ordered V3Ge0.5Si0.5 [Pm-3, No. 200], -0.5% uniaxial strain parallel to [001] by PBE → volume per atom 13.2 Å³ per atom
Sr2HfRuO6 [I4/m], +2% biaxial strain in the (001) plane by PBEsol → volume per atom 13.1 Å³ per atom
Ti2Sn2S7Se [P3m1], +1.6% uniaxial strain along [1-100] by LDA → calculated Eg 0.00 eV
ordered GaP0.8As0.2 [R3m, No. 160] by PBEsol (remark: doubtful) → electron effective mass 0.32 mₑ
ordered Mg0.5Cd0.5S [R3m, No. 160] by PBE → volume per atom 24.5 Å³ per atom
KNbO3 [Amm2] by GW (G0W0@PBE) → calculated minimum direct band gap 4.069 eV
Ge3Si3N8 [C2], +1.5% biaxial strain in the (001) plane by PBEsol → maximum first-shell bond length around silicon 1.779 Å, strain component in the direction normal to (001) -0.884 %
hexagonal NiMnGe [P63/mmc, No. 194], -1.5% uniaxial strain parallel to [1-100] by PBE → cell length a 4.046 Å, lattice constant c 5.274 Å, crystallographic density Dx 8.188 g/cm3, nearest-neighbor distance averaged over all atoms 2.436 Å, shortest Ge–neighbor distance in the first coordination shell 2.336 Å, maximum first-shell bond length around germanium 2.708 Å; vs lab value: unstrained NiMnGe (NiMnGe type, hexagonal, P63/mmc): a = 4.066, c = 5.391 Å
ZnLu2S4 [Fd-3m, No. 227] by HSE06@PBE → calculated minimum direct band gap 1.653 eV; vs lab value: ZnLu2S4 (olivine type, Pnma): band gap 3.7 eV
CuPt [P3m1, No. 156] by revPBE → mean density of states in a window of roughly ±0.2 eV centred on EF 0.544 states/eV per atom
Ta3CN2 [Amm2, No. 38], +1% biaxial strain parallel to (010) by PBEsol → maximum first-shell bond length around nitrogen 2.185 Å, strain component in the direction normal to (010) -0.681 %
GeZn3O4 [P3m1, No. 156] by SevenNet-0 (machine-learned potential) → volume per atom 13.3 Å³ per atom